Computed values

Q: What does r2SCAN meta-GGA give for rutile-type IrO2 (+2% uniaxial strain along [001], other dimensions held)?
A: The density of states within about 0.2 eV of the Fermi level is 0.486 states/eV per atom, the energy relative to the unstrained cell is 8.702 meV/atom and the uniaxial stress, positive in tension is 12.91 GPa.

Task: estimate the DFT (PBE) result for RuAl (space group P-6m2, #187).
Answer: density of states within about 0.2 eV of the Fermi level 0.524 states/eV per atom and mean Fermi velocity 6.195 10⁵ m/s

Task: estimate the DFT-LDA result for Cu2SnGeO6 (space group R3, #146).
Answer: density of states within about 0.2 eV of the Fermi level 0.571 states/eV per atom, spin polarisation near the Fermi level -98.22 % and largest spin moment on one atom 0.640 μB

Q: What does DFT-LDA give for VTa2NbN4 (space group P3m1, #156)?
A: The density of states within about 0.2 eV of the Fermi level is 0.347 states/eV per atom.